Compound	Case	Theory	Remark	Effective coordination number (ECN) in cation layer 13, counting from the positively polarised face	Effective coordination number (ECN) in cation layer 14, counting from the positively polarised face	Effective coordination number (ECN) in cation layer 15, counting from the positively polarised face	Effective coordination number (ECN) in cation layer 16, counting from the positively polarised face
free-standing (101) slab of polar orthorhombic (Pca21) Hf0.5Zr0.5O2 with 16 cation layers	polar axis: c, ordering: alternate Hf and Zr planes, adsorbates: none	r²SCAN+rVV10	not checked against measurements; it may have no barrier to the lower form; only metastable	6.4	6.4	6.1	4.8